Calculated properties

| Compound | Functional | Remark | Dissociation energy at 0 K [eV] |
|---|---|---|---|
| O⁻ formation from gas-phase ZrOI⁻ by neutral loss of ZrI | ωB97M-V//ωB97X-D3(BJ) | not checked against measurements; unsure, as CCSD(T) disagrees; spin-contaminated; a ground state's spin is unsure | 7.93 |